[PBEsol] polar orthorhombic HfO₂ (space group Pca2₁), epitaxial constraint: polar phase (111), biaxial strain +2%, orientation chosen by lowest energy for this phase (remark: not checked against measurements): computed Eg = 4.33 eV
[HSE06] Sc-doped wurtzite GaN (50% of cations replaced), dopants in full columns along [0001], supercell of Ga₂₄Sc₂₄N₄₈, σij = 0 for all components (remark: this method missed its lab check): computed Eg (counting any defect levels) = 3.98 eV
[PBEsol] polar orthorhombic (Pca21) Hf0.5Zr0.5O2 with V on 12.5% of the cation sites and compensating vacancies on 3.12% of the cation sites, stress-free, one quasi-random Zr14Hf13V4O64 cell (remark: not checked against measurements): computed Eg (counting any defect levels) = 1.81 eV
[HSE06 on r2SCAN+rVV10 geometries] tetragonal (P42/nmc) ZrO2 with Ti on 9.38% of the cation sites, stress-free, one quasi-random Zr29Ti3O64 cell (remark: not checked against measurements): computed Eg (counting any defect levels) = 5.12 eV
[HSE06 on r2SCAN+rVV10 geometries] silicon-doped tetragonal-phase Hf₀.₅Zr₀.₅O₂ (P42/nmc), doping level 6.25% of cation sites, on a (001) polar-phase template at -3% epitaxial strain, in its own energetically favored orientation, one Hf₁₅Zr₁₅Si₂O₆₄ quasirandom configuration (remark: not checked against measurements; the tetragonal cell is distorted, and is tetragonal only on average): computed Eg (counting any defect levels) = 5.78 eV
[r2SCAN+rVV10] P21/c HfO₂ with 6.25% of the cations replaced by Ti, on a (001) polar-phase template at +1% epitaxial strain, in its own energetically favored orientation, one Hf₃₀Ti₂O₆₄ quasirandom configuration (remark: not checked against measurements): computed Eg (counting any defect levels) = 3.40 eV
[HSE06 on r2SCAN+rVV10 geometries] TiO₂:Al (rutile, 2 Al_Ti + 1 V_O in 8 f.u.), (100) film, biaxial strain ε = -2%, minimum-energy configuration among those sampled, P1 (remark: not checked against measurements): computed Eg = 3.83 eV
[DD-PBE0 on r2SCAN+rVV10 geometries] BaCeO3 (Pnma): computed Eg = 4.18 eV [measured: optical gap 3.1 eV (powder, onset of absorption edge, air-annealed, optical transmission)]
[PBEsol] Hf₀.₅Zr₀.₅O₂:Ba (Pca2₁, 6.25% cation-site substitution, 3.12% of O sites vacant for charge balance), (111) film, equibiaxial strain +2%, one SQS realization, cell contents Hf₁₅Zr₁₅Ba₂O₆₂ (remark: not checked against measurements; the polar phase is strongly distorted): computed Eg (counting any defect levels) = 3.72 eV
[HSE06 on r2SCAN+rVV10 geometries] Hf₀.₅Zr₀.₅O₂:Mn (Pca2₁, 3.12% cation-site substitution, 1.56% of O sites vacant for charge balance), stress-free, one Zr₁₆Hf₁₅MnO₆₃ SQS, homogeneous ferroelectric reversal along the tetragonal-mediated path: computed Eg (at the transition state) = 4.00 eV
[HSE06 on r2SCAN+rVV10 geometries] bulk P4mm BaTiO₃, at -2% biaxial strain in its (001) plane (remark: not checked against measurements): computed Eg = 3.41 eV
[r2SCAN] (In, Nb)-codoped t-HfO₂ (P42/nmc) with dopants on 3.12% and 3.12% of cation sites, respectively, unstressed, disorder represented by a single Hf₃₀InNbO₆₄ quasirandom cell (remark: not checked against measurements): computed Eg (counting any defect levels) = 3.82 eV
[HSE06 on r2SCAN+rVV10 geometries] h-BN-like AlN with 4.17% B substitution on the cation sublattice, layers constrained to be planar, film constrained in plane to the (0001) net of the wurtzite phase, equibiaxial strain -1%, alloy modeled by one Al₄₆B₂N₄₈ SQS (remark: this method missed its lab check): computed Eg (counting any defect levels) = 4.93 eV
[HSE06 on r2SCAN+rVV10 geometries] antipolar Pbca phase of HfO₂ with Y substituted on 18.8% of the cation sites and 4.69% of the O sites vacant for charge compensation, unstressed, disorder represented by a single Hf₂₆Y₆O₆₁ quasirandom cell (remark: not checked against measurements; a more distorted form of the stress-free antipolar phase is lower): computed Eg (counting any defect levels) = 5.60 eV
[LDA] rock salt Al0.75Sc0.25N with La on 8.33% of the cation sites, stress-free, one quasi-random Al32Sc12La4N48 cell (remark: the same calculation in HSE06 missed its lab check): computed Eg (counting any defect levels) = 1.08 eV
[HSE06 on r2SCAN+rVV10 geometries] R3c-LiTaO₃, 180° wall on (10-10), the X wall (remark: not checked against measurements): computed Eg (of a single domain, on the supercell's k-mesh) = 5.42 eV, computed Eg (with the walls, on the supercell's k-mesh) = 5.03 eV, valence band maximum relative to that of a single domain = 0.04 eV, ΔEc relative to a single domain = -0.35 eV
[HSE06 on r2SCAN+rVV10 geometries] aluminum-doped zinc blende Ga₀.₇₅Sc₀.₂₅N, 16.7 at.% on the cation sublattice, unstressed, disorder represented by a single Ga₂₈Sc₁₂Al₈N₄₈ quasirandom cell (remark: this method missed its lab check): computed Eg (counting any defect levels) = 3.88 eV
[HSE06] t-ZrO₂:Co (P42/nmc) with 3.12% Co on the cation sublattice and 1.56% charge-compensating V_O on the O sublattice, unstressed, disorder represented by a single Zr₃₁CoO₆₃ quasirandom cell (remark: not checked against measurements): computed Eg (counting any defect levels) = 4.63 eV
[HSE06] wurtzite Zn0.67Mg0.33O with Al on 8.33% of the cation sites and compensating vacancies on 4.17% of the cation sites, stress-free, one quasi-random Zn26Mg16Al4O48 cell (remark: this method missed its lab check): computed Eg (counting any defect levels) = 2.79 eV
[HSE06 on r2SCAN+rVV10 geometries] tetragonal (P42/nmc) ZrO2 with Lu on 12.5% of the cation sites and Nb on 12.5% of the cation sites, stress-free, one quasi-random Zr24Lu4Nb4O64 cell (remark: not checked against measurements): computed Eg (counting any defect levels) = 4.77 eV
[r2SCAN] antipolar orthorhombic (Pbca) HfO2 with Y on 6.25% of the cation sites and Ta on 6.25% of the cation sites, stress-free, one quasi-random Hf28Y2Ta2O64 cell (remark: not checked against measurements): computed Eg (counting any defect levels) = 4.23 eV
[LDA] monoclinic (P21/c) HfO2 with N on 3.12% of the anion sites and compensating vacancies on 1.56% of the O sites, stress-free, Hf32O61N2 cell (remark: not checked against measurements): computed Eg (counting any defect levels) = 3.56 eV
[PBEsol] perovskite SrTiO3 with 1 Hf for Ti in 4 formula units, (110) film at +2% biaxial strain, space group P1 (remark: not checked against measurements; for one orientation of the dopants): computed Eg = 2.43 eV
[PBEsol] cubic rocksalt (B1) Al₀.₆₇Sc₀.₃₃N with 12.5% lutetium substitution on the cation sublattice, unstressed, disorder represented by a single Al₂₆Sc₁₆Lu₆N₄₈ quasirandom cell (remark: the same calculation in HSE06 missed its lab check): computed Eg (counting any defect levels) = 0.56 eV